DFT results

When CTe2 (carbon ditelluride) (Pbcn) is calculated with r2SCAN+D3(BJ), the calculated Eg (direct) is 1.050 eV.